Task: estimate the r²SCAN result for tetragonal CuNbP₂ (I4̄2d).
Answer: net magnetic moment μ 0.00 μ_B/atom

Task: estimate the GGA-PBEsol result for tetragonal Pt₂Mg₂LiGe₂ (P4̄m2).
Answer: mass per unit volume 8.60 g/cm3 and density of states at the Fermi level 0.39 per eV per atom

Q: What does GGA-PBEsol give for rhombohedral Li₂Ge₄Sb₃ (R3̄m)?
A: The ΔHf is -0.01 eV atom⁻¹.

Task: estimate the Boltzmann equation in PBEsol result for orthorhombic PdMgLi₂O₃ (Pmmn) (temperature: 300).
Answer: isotropic average of κph at T = 300 K from the Peierls-Boltzmann equation at the PBEsol level 12.71 W m⁻¹ K⁻¹, smallest eigenvalue of κ_lat (PBEsol, phonon BTE, T = 300 K) 5.14 W m⁻¹ K⁻¹, ratio of κph in the most conductive direction to that in the least conductive (300 K, Boltzmann equation, PBEsol) 4.84, PBEsol-BTE average phonon linewidth normalized by frequency at 300 K 1.9 % and ratio of off-diagonal to total phonon thermal conductivity at 300 K in a PBEsol BTE calculation 3 %

Q: What does an optimally tuned hybrid (PBE-based) give for cubic strontium dihydride (Fm3̄m)?
A: The optimally tuned short-range exact-exchange fraction is 41.5 % and the spread of the WF selected for tuning is 1.70 Å².

Q: What does r²SCAN+rVV10 give for PtZrSe4 (P-3m1)?
A: The ΔHf is -1.00 eV atom⁻¹.

Q: What does r²SCAN give for tetragonal hafnium diantimonide (P4/nmm)?
A: The calculated energy band gap is 0.00 eV.

Task: estimate the r²SCAN result for Nb4SiTe4 (Pbam).
Answer: ΔHf -0.73 eV atom⁻¹

Task: estimate the GGA-PBEsol result for B2 cobalt monoaluminide.
Answer: ρ(300 K) for 8 nm × 8 nm wire 32.8 μΩ·cm

Task: estimate the r²SCAN result for monoclinic SnHg₂Cl₆ (C2/m).
Answer: mass per unit volume 4.43 g/cm3, energy relative to competing phases 33 meV per atom and E_coh 2.24 eV atom⁻¹

Q: What does GGA-PBEsol give for Sc3Ni15Rh5P6 (R3m)?
A: The ΔHf is -0.72 eV atom⁻¹.

Q: What does GGA-PBEsol give for B2 RuAl (Pm-3m)?
A: The ωln is 19.1 meV, the defect-free London length λL is 29 nm, the intrinsic coherence length ξ0 is 4337 nm and the electron–phonon coupling constant times mean square phonon energy is 177 meV².

Q: What does phonons alone in r²SCAN, at 300 K give for rhombohedral Al₂CuHo (R3̄m)?
A: The electron mean free path λ at 300 K (r2SCAN) is 5.2 nm.

Q: What does HSE give for rhombohedral perchloroethane (R3̄)?
A: The calculated minimum direct band gap is 6.11 eV.

Task: estimate the r²SCAN, from the optical spectrum result for cubic Zn₂PdLi (Fm3̄m).
Answer: intraband plasma frequency 8.57 eV

Task: estimate the r²SCAN result for rhombohedral TaBe₃BO₇ (R3m).
Answer: highest piezoelectric coupling k² for thickness-longitudinal vibration 0.4 %, highest longitudinal piezoelectric charge constant 1.4 pC/N, maximum longitudinal piezoelectric constant e33 0.40 C/m2, maximum effective transverse piezoelectric coefficient e31,f 0.38 C/m2, largest g33 over all crystal orientations 13.7 mV m/N and highest thin-film figure of merit for energy harvesting (e31,f²/ε) 1.6 GPa